{"compound": "elemental silicon (Si)", "space_group": "Fd-3m", "system": "uniaxial tension along [100] superimposed on a constant hydrostatic pressure of 8 GPa, other stress components relaxed, stress and strain relative to the hydrostatic state", "method": "r²SCAN", "true axial stress σ_t under 15% tensile strain [GPa]": 24.1, "true axial stress σ_t under 17.5% tensile strain [GPa]": 28.0, "true axial stress σ_t under 20% tensile strain [GPa]": 31.4}
{"compound": "aluminium nitride (AlN)", "space_group": "P63mc", "system": "WZ structure, constant hydrostatic P = 8 GPa, tension ∥ [0001], other σ_ij relaxed, σ and ε referenced to the hydrostatic state at P", "method": "r²SCAN", "true axial stress σ_t under 15% tensile strain [GPa]": 50.5, "true axial stress σ_t under 17.5% tensile strain [GPa]": 52.8, "true axial stress σ_t under 20% tensile strain [GPa]": 51.7, "true axial stress σ_t under 22.5% tensile strain [GPa]": 46.3}